formula & theory & Hf-H bond length in the transition state (breaking bond) [Å] & imaginary frequency of the transition state (magnitude, rigid slab) [cm-1] & net Bader charge of the adsorbate at the transition state [e] & zero-point energy correction to the forward activation energy [eV] \\
\hline
the reaction HfH(NH2)Cl2* → Hf(NH2)Cl2* + H* on Hf/N-terminated HfN(100) & rev-vdW-DF2 & 3.39 & 444 & -0.96 & -0.08 \\